First-principles data

- F4NaPr (P1), U: 5, valence: 3: r2SCAN+U, with Pr³⁺ and U = 5 eV r2SCAN+U energy of the highest occupied 4f state 0.7 eV, position of the lowest unoccupied 4f level (r2SCAN+U) 6.6 eV
- CaPr2Te4 (I-42d), U: 5, valence: 3: r2SCAN+U, with Pr³⁺ and U = 5 eV r2SCAN+U energy of the highest occupied 4f state -4.6 eV, position of the lowest unoccupied 4f level (r2SCAN+U) 1.5 eV
- ClF2Ho (P42/mnm), U: 5, valence: 3: r2SCAN+U, with Ho³⁺ and U = 5 eV r2SCAN+U energy of the highest occupied 4f state -2.4 eV, position of the lowest unoccupied 4f level (r2SCAN+U) 5.2 eV
- Pr2Zn2I (P-6m2), U: 5, valence: 3: r2SCAN+U, with Pr³⁺ and U = 5 eV r2SCAN+U energy of the highest occupied 4f state -5.0 eV, position of the lowest unoccupied 4f level (r2SCAN+U) 1.1 eV